Calculated properties

rVV10 predicts that a 2D sheet of magnesium molybdate (space group C2/c, no. 15) (1 layer) has an energy of formation of -2.40 eV/atom. DFT (PBEsol) predicts that ordered Si0.625Ge0.375O2 (space group P1, no. 1) has a volume of 12.2 Å³/atom. rVV10 predicts that the (10-10) surface of Zr3Co2PtAl3 (space group P-62m) (6.0 Å film) has a work function of 3.78 eV. DFT (PBEsol) gives a neutral Nb-site vacancy (V_Nb) in Nb2Ni3Si (space group R-3m, no. 166) (24-atom cell, from the pure elements) a defect formation energy of 2.39 eV. hybrid DFT (HSE06) gives a BaInGe(11-20) slab (space group P3m1, no. 156) (4.6 Å film) a work function of 3.23 eV. SCAN+rVV10 predicts that TaNi4Al5 (space group P4/mmm) (remark: doubtful: it includes the strain energy of another functional's geometry) has an energy of formation of -0.69 eV/atom. MACE-MPA-0 (machine-learned potential) predicts that Sn2Si3Ge (space group P21, no. 4) has a bulk modulus of 47 GPa. hybrid DFT (HSE06) predicts that the (010) surface of Zr2Ti3Ni2 (space group C2/m) (9.7 Å film) (remark: doubtful: it includes the strain energy of another functional's geometry) has a surface energy of 2.09 J/m2. DFT (PBEsol) predicts that a neutral Ga vacancy in In2GaP2As (space group Cm) (36-atom cell, from the pure elements) has a defect formation energy of 3.82 eV. MACE-MPA-0 (machine-learned potential) gives MgCd3Zn2Te2Se4 (space group Cm, no. 8) a transverse speed of sound in a polycrystal of 1.792 km/s and an elastic Debye temperature of 193.5 K. MACE-MPA-0 (machine-learned potential) predicts that Mn2Fe2Co3 (space group Imm2, no. 44) has a bulk modulus of 115 GPa. DFT (PBEsol) predicts that a Pt3Sb2(010) slab (space group Ibam, no. 72) (11.0 Å film) has a work function of 4.67 eV. r2SCAN+D3(BJ) predicts that a substitutional Cd impurity at the Sc site (Cd_Sc) in ScInGaN3 (space group Cc, no. 9) (1 in 6) has a substitution energy of 6.13 eV. DFT (PBEsol) gives a Ti3Ta2C4(001) slab (space group C2/m, no. 12) (6.5 Å film) a surface energy of 2.88 J/m2. hybrid DFT (HSE06) gives a half-Heusler CaAuBi(110) slab (4.8 Å film) a theoretical smallest direct gap of 0.268 eV. optPBE-vdW gives the (100) surface of sodium chromate(VI) (space group I-42m, no. 121) (13.8 Å film) an electron affinity of 4.12 eV.